amorphous InZnO_x (In/Zn = 1/3), O atom (neighbours Zn at 2.05 Å (which has 5 O), In at 2.13 Å (6 O), In at 2.14 Å (6 O), In at 2.28 Å (6 O); 2.55 Å from the defect) at an O vacancy holding one H (charge -1; as H on metal; the missing O was bonded to 1 In and 3 Zn; nearest metals Zn at 1.3 Å, In at 2.0 Å, Zn at 2.1 Å, Zn at 2.3 Å and Zn at 3.1 Å) | r²SCAN (remark: not checked against measurements; a learned potential made the glass; it may ionize in a larger cell; metals trap two of the electrons, and in HSE06 such forms are almost never as stable as charge +1; without the cell's charged background, about 0.2 eV higher per unit of positive charge; with the core hole its sign may differ) | O 1s binding energy shift in the initial-state approximation, relative to the O mean in the pristine film: -0.49 eV | O 1s BE shift (initial state only, same atom, defective minus pristine): -0.65 eV
H/Ru(0001) (1 ML, fcc hollow), P atom (bonded to 3 Cl, and to Ru of the surface) of intact adsorbed PCl3, coverage 0.99 per nm² | r2SCAN ΔSCF on r2SCAN+rVV10 geometries (remark: its lab check passed, but had no case like this) | P 2p3/2 binding energy (referenced to the Fermi level, calibrated to one measured line): 132.43 eV
amorphous In-Ga-Zn-O (In:Ga:Zn = 1:3:6), Zn atom (bonded to 4 O; 3.78 Å from the defect) at an O vacancy (charge 0; the missing O was bonded to 2 Ga and 2 Zn; nearest metals Ga at 1.5 Å, Zn at 1.6 Å, Zn at 2.3 Å, Ga at 2.7 Å and Ga at 3.5 Å) | r²SCAN (remark: not checked against measurements; a learned potential made the glass; with the core hole its sign may differ) | Zn 1s binding energy shift in the initial-state approximation, relative to the Zn mean in the pristine film: -0.16 eV | Zn 1s BE shift (initial state only, same atom, defective minus pristine): -0.13 eV
first intermediate in the aqueous cleavage of the Si-O bond of SiF3-OAl(OH)3⁻ (a cluster model of a silicate of Al) by water (helped by H3PO4), 3 further explicit waters, etchant at 1 mol/L, associative path; at this point: adduct | B3LYP-D4/C-PCM | length of the Si–O bond to the leaving group: 1.627 Å
monoclinic HfO2 [P21/c], Mg on Hf's site next to Y on Hf's site, charge 0, spin 1/2, about C1 symmetry, nucleus: O with 1 O at 1.32 Å, 1 Hf at 2.26 Å and 1 Y at 2.39 Å, 1.32 Å from the atom with the most spin | r2SCAN on HSE06 geometries | spin density integrated over the atom's Voronoi cell: 0.365 electrons
amorphous InZnO_x (In/Zn = 5/1), In atom (bonded to 6 O; 3.84 Å from the defect) at an O vacancy (charge +2; the missing O was bonded to 2 In and 2 Zn; nearest metals Zn at 2.3 Å, In at 2.4 Å, In at 2.4 Å, Zn at 2.7 Å and In at 3.8 Å) | r²SCAN (remark: not checked against measurements; a learned potential made the glass; without the cell's charged background, about 0.2 eV higher per unit of positive charge; with the core hole its sign may differ) | In 1s binding energy shift in the initial-state approximation, relative to the In mean in the pristine film: -0.63 eV | In 1s BE shift (initial state only, same atom, defective minus pristine): 0.10 eV
the reaction Ru(CO)4* → Ru(CO)3* + CO* on Al-terminated RuAl(100) precovered with 13.0 H per nm², 1.07 nm² cell | rev-vdW-DF2 (remark: the saddle has no imaginary mode on a rigid slab; the layer rearranges into a higher form than its reference, and a lower one may exist) | TS Ru···C distance (bond cleavage): 2.87 Å | net adsorbate charge at the transition state from Bader analysis: -2.56 e | ZPE correction to the forward barrier: -0.02 eV
amorphous Ga₂O₃ (a-Ga₂O₃), O atom (neighbours Ga at 1.83 Å (which has 5 O), Ga at 1.92 Å (5 O), Ga at 1.93 Å (5 O); 2.35 Å from the defect) at interstitial H (charge -1; as H on metal; nearest metals Ga at 1.6 Å, Ga at 2.0 Å, Ga at 2.7 Å, Ga at 2.9 Å and Ga at 2.9 Å) | HSE06 on r2SCAN geometries (remark: such values missed their lab check; a learned potential made the glass; usually not the lowest form at this charge) | oxygen-17 quadrupolar coupling C_Q: 5.50 MHz | quadrupolar asymmetry parameter ηQ: 0.17
dimerized Si(100) (2×1) with a monolayer of Cl, one on each dimer atom, C atom (in C4H8O; bonded to 2 H and 2 C; one of 2 alike) of reacted butanal (inserted into a surface Si-Si bond), coverage 0.85 per nm² | r2SCAN ΔSCF on r2SCAN+rVV10 geometries (remark: not checked against measurements; other products may be lower) | core-level C 1s binding-energy shift (relative to C bonded to 2 H and 2 C in gaseous butanal, a mean over 2 such atoms): -1.27 eV | initial-state part of the C 1s shift (relative to C bonded to 2 H and 2 C in gaseous butanal, a mean over 2 such atoms): 0.18 eV | final-state (screening) part of the C 1s shift (relative to C bonded to 2 H and 2 C in gaseous butanal, a mean over 2 such atoms): -1.45 eV
silylation channel of the gas-phase PtCl₂(CO)₂ + Si₂Cl₆ reaction leading to Pt(SiCl₃)Cl(CO)₂ + SiCl₄ | ωB97X-D3(BJ) | first reactant's reacting Pt–Cl bond length: 2.28 Å | Mayer bond order of the reacting Pt-Cl bond in the first reactant: 0.81 | first reactant's Hirshfeld charge on platinum: 0.33 e | silicon-silicon internuclear separation in the reacting bond of the second reactant: 2.31 Å | order of the reacting silicon-silicon bond in the second reactant from Mayer analysis: 0.90 | partial atomic charge (Hirshfeld) on the reacting silicon of the second reactant: 0.24 e
Zn on Al's site near the interface of amorphous Al2O3 on amorphous InGaZn4O7, 1.9 Å into the amorphous Al2O3 from interface 2, at a site bonded to 5 O | TASK (remark: one site in one model; one charge is only metastable; the glass itself may hold the carrier; not converged with the cell's size; the same calculation in HSE06 missed its lab check) | E(0/-1) − EV, with EV of amorphous InGaZn₄O₇: -0.24 eV
slab model of the orthorhombic Pca21 Hf₀.₅Zr₀.₅O₂ (011) surface (free-standing, 16 cation layers), polar axis c, Hf and Zr in alternate planes, bare | PBEsol on r2SCAN+rVV10 geometries (remark: not checked against measurements; unsure, as the film's gap is nearly or fully closed in r2SCAN+rVV10; includes the effect of the field from its faces' net charge; it may have no barrier to the lower form; only metastable) | surface excess energy per unit area relative to the parent crystal, averaged over both sides: 1.915 J/m2 | total energy relative to the bulk m-phase (P21/c): 335.2 meV per cation
silicon carbide (SiC) [F4̄3m], Sc on Si's site at the C core of the Lomer edge dislocation, Burgers vector 1/2⟨110⟩, line along ⟨110⟩, glide plane (001), core structure: 5/7 ring, one defect per 12.3 Å of line | r²SCAN (remark: the crystal between the cell's cores is strongly sheared) | dNN(Sc) at the dislocation core, q = -1: 2.18 Å | Löwdin atomic charge of Sc at the dislocation core (defect charge state -1): 1.16 e | separation between the most favourable binding site and the centre of the dislocation core in charge state -1: 3.0 Å | excess Voronoi volume, in the undecorated dislocation core, of the lowest-energy site for defect charge -1: 19.8 %
OH⁻-mediated Si–Ge bond scission in the SiGe model cluster Si(GeH₃)(OH)₂-GeH₃ in water, 1 further explicit water, etchant at 1 mol/L, associative path | ωB97M-V/SMD//B3LYP-D4 (remark: this method missed its lab check; with so few waters the barrier may be far off; ωB97M-V's barriers for Ge and SiGe are far above those from measured etch rates) | in vacuo electronic energy contribution to the free energy of activation at 25 °C: 50.0 kJ/mol | solvation part of ΔG_act (continuum model, T = 25 °C): 2.7 kJ/mol | ZPE contribution to ΔG‡ at 25 °C: -5.9 kJ/mol | thermal enthalpy contribution to the Gibbs free energy of activation at 25 °C: -3.3 kJ/mol | entropy term (-TΔS) of the free energy barrier at 25 °C: 8.2 kJ/mol
amorphous InGaO_x (In/Ga = 1/1), O atom (bonded to 3 In; 3.44 Å from the defect) at an O vacancy (charge 0; the missing O was bonded to 1 In and 2 Ga; nearest metals In at 1.3 Å, Ga at 1.6 Å, In at 3.5 Å, Ga at 3.5 Å and Ga at 3.5 Å) | HSE06 on r2SCAN geometries (remark: such values missed their lab check; a learned potential made the glass; includes a lasting rearrangement of the glass) | oxygen-17 quadrupolar coupling C_Q: 5.46 MHz
amorphous In-Ga-Zn oxide (In:Ga:Zn = 5:1:3), Zn atom (bonded to 4 O; 2.99 Å from the defect) at an O vacancy holding two H (charge 0; as two H on metals; the missing O was bonded to 2 In and 2 Zn; nearest metals In at 2.1 Å, Zn at 2.3 Å, In at 2.4 Å, Zn at 2.6 Å and Zn at 3.7 Å) | r²SCAN (remark: not checked against measurements; a learned potential made the glass; with the core hole its sign may differ) | Zn 1s binding energy shift in the initial-state approximation, relative to the Zn mean in the pristine film: 0.05 eV | Zn 1s BE shift (initial state only, same atom, defective minus pristine): -0.14 eV
Mo(C₆H₆)(CO)₃ adsorbed on Mo(110) with an O precoverage of 9.1 nm⁻², 1.75 nm² cell | optB88-vdW//rev-vdW-DF2 (remark: the same calculation in rev-vdW-DF2 missed its lab check on clean surfaces) | adsorption energy, with more negative values meaning stronger binding: -4.15 eV
non-crystalline Si₂N₂O, reaction Si-O + CH3OH → Si-OCH3 + H-O of one molecule with one Si-O bond, at one 1.61 Å bond picked as typical, with the attacked Si bonded to 3 O and 1 N, and the leaving O to 2 Si at an angle of 114° to the bond | r2SCAN on r2SCAN+rVV10 geometries (remark: the same calculation in r2SCAN+rVV10 missed its lab check on reaction energies; a learned potential made the glass; the attacked bond doesn't fully break) | reaction energy ΔE referenced to the isolated molecule and the bare glass, negative if favorable: 2.64 eV
zinc-blende AlAs [F-43m], O on As's site next to interstitial H, charge +2, atom: Al with 1 O at 1.93 Å and 3 As at 2.42 to 2.52 Å, 1.9 Å from the defect | PBEsol ΔSCF on r2SCAN geometries (remark: such values missed their lab check, which had only other elements; one k-point can split like atoms by about 0.3 eV) | Al 2p core-level binding energy shift from the defect-free crystal: 1.26 eV
F hopping along the coincidence-site interface of Ir(111) with Si-terminated cubic 3C-SiC(111), matched at 4:3 surface cells, rotated by 30°, SiC strained by 1.9% and 1.9% | RPBE (remark: the same calculation in r2SCAN missed its lab check; an idealized interface) | activation enthalpy of diffusion in the [1̄01] direction, including any defect formation enthalpy: 2.22 eV | activation enthalpy of diffusion in the [12̄1] direction, including any defect formation enthalpy: 2.22 eV | minimum activation energy over directions, referenced to bulk diffusion: -0.59 eV | activation energy of the triple product sδD_gb minus that of bulk diffusion (easiest direction): -3.07 eV
amorphous In-Ga-Zn oxide (In:Ga:Zn = 1:3:2), O atom (neighbours Ga at 1.82 Å (which has 4 O), Ga at 1.92 Å (4 O), Zn at 1.99 Å (4 O)), defect-free, quenched sample 5, 1 eV broadening, energy scale calibrated to ZnO's measured peak | r2SCAN with half a core hole (remark: such values missed their lab check; a learned potential made the glass) | onset energy of the oxygen K-edge NEXAFS spectrum at the 0.25 Mb level: 532.49 eV | centre of gravity of the oxygen K-edge X-ray absorption spectrum over 528–548 eV: 539.27 eV | O K-edge XAS peak position (1st of 3 peaks): 534.5 eV | absorption peak position E_peak at the O K edge (peak 2 of 3): 538.0 eV | position of the 3rd of 3 oxygen K-edge X-ray absorption peaks: 541.3 eV
hydroxylated (101) face of α-cristobalite SiO₂ with 4.9 OH nm⁻² present as single silanols, band of the Ge-O stretch of OH bonded to Ge (one mode per cell) at the reacting site before the step Ge-O-H* + Hf(NMe2)4 → Ge-O-Hf(NMe2)3* + HNMe2 (earlier: GeCl4 binds at O-H and loses Cl as HCl, then H2O replaces the grafted group's Cl with OH, releasing HCl (three times)), 1.6 nm² cell | rev-vdW-DF2 (remark: not checked against measurements) | integrated IR absorption intensity per cell, polarised along the surface normal: 1.0 km/mol
otherwise clean germanium (001)-(2×1) surface, reaction Al(CH3)2* → AlCH3* + CH3* (decomposition of an adsorbed fragment; the group's CH3 moves to a surface Ge atom that is three or more bonds from its site, and its Al atom bonds to a surface Ge atom that is two bonds from its site) at the two atoms of one dimer (Ge-Al(CH3)2 and Ge-CH3), 2.56 nm² cell | transition-state theory on RPBE//r2SCAN+rVV10 (remark: r2SCAN+rVV10 missed its lab check on barriers; a state with two lone dangling bonds may have a lower, spin-polarized form) | log10 k (k in s⁻¹) at 300 °C: 5.8 | log10 k (k in s⁻¹) at 400 °C: 6.7 | log10 k (k in s⁻¹) at 500 °C: 7.4
gaseous HCN, name: hydrogen cyanide | binary-encounter-Bethe (BEB) theory on G0W0 levels//ωB97X-D3(BJ) (remark: not checked against measurements) | rate coefficient for ionization by electron impact (Maxwell–Boltzmann distribution, k_BT_e = 2 eV): 2.5e-17 m³/s | rate coefficient for ionization by electron impact (Maxwell–Boltzmann distribution, k_BT_e = 3 eV): 3.4e-16 m³/s | rate coefficient for ionization by electron impact (Maxwell–Boltzmann distribution, k_BT_e = 5 eV): 3.1e-15 m³/s | rate coefficient for ionization by electron impact (Maxwell–Boltzmann distribution, k_BT_e = 10 eV): 2e-14 m³/s
reaction HfCp2(NH)* → HfCp2N* + H* on Hf/N-terminated HfN(100) | rev-vdW-DF2 (remark: this method missed its lab check; an adsorbate's ring lies on the surface, and has nearly left its metal) | energy barrier for the surface reaction from the adsorbed initial state: 1.77 eV
ZnO [P63mc], wurtzite structure, under a constant hydrostatic pressure of 8 GPa, in tension along [2-1-10], other stresses relaxed, stress and strain counted from the hydrostatic state | r²SCAN (remark: not checked against measurements) | tensile σ_ideal (first true-stress peak): 10.0 GPa | critical engineering strain εc at peak tensile stress: 13.8 %
gas-phase dissociative electron attachment e⁻ + AcOnBu → CH3CH2CH2CH2OCO + CH3⁻, parent molecule: butyl acetate | CCSD(T)//ωB97X-D3(BJ) (remark: not checked against measurements) | thermochemical onset at 0 K: 3.94 eV
niobium carbide (NbC) [Fm3̄m], boron interstitial, most stable site, B next to 3 C and 1 Nb, B taken from B2H6 with release of H2 | r2SCAN+rVV10 on rescaled r2SCAN geometries (remark: not checked against measurements; the defect's cell may have distorted, which slightly raises its energy) | dissolution energy neglecting zero-point vibrations: 3.31 eV | impurity solution energy after r2SCAN zero-point correction: 3.00 eV
breaking of the Si-O bond in a cluster model of SiO₂, Si(OH)F₂-OSiH₃, on reaction with HF in the aqueous phase, 1 further explicit water, etchant at 1 mol/L, associative path | r2SCAN-D4/SMD//B3LYP-D4 (remark: this method missed its lab check) | Gibbs free energy of the reactant complex relative to the separated reactants at 25 °C: 16.4 kJ/mol | free energy of TS1 (Si–F formation with H transfer) relative to the isolated reactants at 25 °C: 33.5 kJ/mol | Gibbs free energy of the first intermediate (adduct) relative to the separated reactants at 25 °C: 32.3 kJ/mol | G(TS2) − G(separated reactants) for H transfer at 25 °C: 37.7 kJ/mol | relative free energy at 25 °C of the adduct formed as the second intermediate, with the sum of the isolated reactants set to zero: 7.6 kJ/mol | G(TS3, 2 H transfers) − ΣG(isolated reactants) at 25 °C: 41.5 kJ/mol
the reaction Rh(cod)(Cp)* → Rh(Cp)* + cod* on Rh(211) precovered with 1.1 (Cp) per nm², 1.78 nm² cell, cod: 1,5-cyclooctadiene | optB88-vdW//rev-vdW-DF2 (remark: the same calculation in rev-vdW-DF2 missed its lab check on clean surfaces' barriers; an adsorbate's ring lies on the surface, and has nearly left its metal; DFT didn't follow the whole path) | energy barrier for the surface reaction from the adsorbed initial state: 0.45 eV
alpha-alumina [R3̄c], rhodium interstitial, charge 0, spin 1/2, about C1 symmetry, nucleus: O with 4 Al at 1.82 to 2.20 Å and 1 Rh at 2.10 Å, 2.1 Å from the atom with the most spin | HSE | ¹⁷O A_iso: -35.1 MHz | electron–nuclear dipolar coupling constant T for ¹⁷O (A∥ = A_iso + 2T): -10.3 MHz | quadrupolar coupling constant χ of oxygen-17: 1.43 MHz | electric field gradient asymmetry parameter: 0.32 | spin density integrated over the atom's Voronoi cell: 0.060 electrons | spin-up minus spin-down s occupation in the atom's PAW sphere: 0.004 electrons
one Ta atom adsorbed on a freestanding 1H-MoS₂ monolayer bearing one upper-surface V_S, at 2% biaxial tension, where it lands from above, in a periodic sheet of 80 atoms | HSE06+rVV10 on r2SCAN+rVV10 geometries | absolute HOMO level on the vacuum scale, atom side: -5.08 eV | ε_LUMO relative to E_vac on the atom's side: -4.44 eV